formula	system	functional	remark	result
bare Cu(111)	tricarbonyl(1,3-cyclohexadiene)ruthenium adsorbed on a full inhibitor layer of aniline (bound by aniline → C6H6N* + ½ H2; 5.4 per nm²), less one molecule per cell,, 1.48 nm² cell	rev-vdW-DF2//r2SCAN+rVV10	not checked against measurements	molecular adsorption energy (negative if bound) -0.45 eV
methylated amorphous SiO2 (a model of SiOCH), with 2.8 Si-CH3 and 1.4 OH per nm²	dicobalt hexacarbonyl tert-butylacetylene adsorbed on a full inhibitor layer of (dimethylamino)trimethylsilane (bound by SiMe3(NMe2) + H* → SiC3H9* + C2H7N; 0.7 per nm²), 1.45 nm² cell	transition-state theory on optB88-vdW//r2SCAN+rVV10	not checked against measurements; one patch of a glass that a learned potential made; the slab may have a lower form; with estimated vibrations	Arrhenius parameter E_a of molecular desorption at 250 °C 0.93 eV; log10 of the molecular desorption rate constant in s⁻¹ at 150 °C 7.8; log10 of the molecular desorption rate constant in s⁻¹ at 250 °C 9.9; log10 of the molecular desorption rate constant in s⁻¹ at 350 °C 11.4
amorphous Al2O3 with 7.2 F per nm²	tetrakis(ethylmethylamido)hafnium adsorbed, 2.22 nm² cell	transition-state theory on rev-vdW-DF2//r2SCAN+rVV10	not checked against measurements; includes a rearrangement of the surface; one patch of a glass that a learned potential made; the slab has a lower form	Arrhenius parameter E_a of molecular desorption at 250 °C 2.42 eV; log10 of the molecular desorption rate constant in s⁻¹ at 150 °C -4.6; log10 of the molecular desorption rate constant in s⁻¹ at 250 °C 1.0; log10 of the molecular desorption rate constant in s⁻¹ at 350 °C 4.7; log10 of the molecular desorption rate constant in s⁻¹ at 450 °C 7.4
amino-functionalized HfO2(001) (monoclinic phase, μ-NH2 coverage 3.8/nm², μ-OH coverage 3.8/nm²)	reaction MoO2Cl2 → MoO2Cl* + Cl*, 1.06 nm² of surface per supercell	ωB97M-V//r2SCAN+rVV10	not checked against measurements; the slab has a lower form	reaction energy with the products still adsorbed, referenced to the separated reactants -1.65 eV
bare Ge(100), with buckled dimers (p(2×2))	reaction PH2(tBu) → PH(tBu)* + H* (PH2(tBu) = (tert-butyl)phosphine), 1.28 nm² cell, gas at 10 Pa	transition-state theory on optB88-vdW//r2SCAN+rVV10	r2SCAN+rVV10 missed its lab check on sticking probabilities; a lower path may exist	Arrhenius activation energy of the reaction from the adsorbed state at 250 °C 0.86 eV; lg(k/s⁻¹) for the reaction starting from the adsorbed state, 250 °C 4.4; log10 of the reverse rate constant in s⁻¹ at 250 °C 3.2; log10 of the gross forward rate per site in s⁻¹ at 250 °C, not corrected for the reverse reaction 3.4
bare Mo(110) surface	inhibitor layer of hexanethiol (bound by HexSH → C6H13S* + ½ H2), 0.7 molecules per nm² in a 1.54 nm² surface cell	r2SCAN+rVV10	-	average S-Mo bond length to the surface 2.43 Å; average Bader charge on each molecule's largest adsorbed fragment -0.64 e; change in cell dipole moment relative to the uninhibited surface, positive with the positive end outward 0.69 e Å
bare TiN(100)	reaction Mn(EtCp)2 → Mn(EtCp)* + EtCp* (Mn(EtCp)2 = bis(ethylcyclopentadienyl)manganese), 1.16 nm² cell	r2SCAN+rVV10	this method missed its lab check on barriers; a higher saddle may lie on the way; a lower path may exist; a structure isn't fully relaxed; crowded by its periodic images; the adsorbed molecule has a nearly broken bond	activation energy from the adsorbed state 0.03 eV
bare Ru(0001) surface	reaction [C2H3O2]* + Ru(acac)2(CO)2 → [C2H3O2]Ru(acac)2(CO)* + CO (Ru(acac)2(CO)2 = bis(acetylacetonato)dicarbonylruthenium) at a full inhibitor layer of acetic acid (bound by AcOH → C2H3O2* + ½ H2; 7.6 per nm²), less one molecule per cell,, 1.57 nm² periodic slab, gas held at 10 Pa	transition-state theory on optB88-vdW//r2SCAN+rVV10	not checked against measurements; the separated products may be too high; with estimated vibrations	Arrhenius-form activation energy for release of the gaseous product from the surface at 250 °C 0.36 eV; log10 of the desorption rate constant of the gaseous product in s⁻¹ at 250 °C 12.0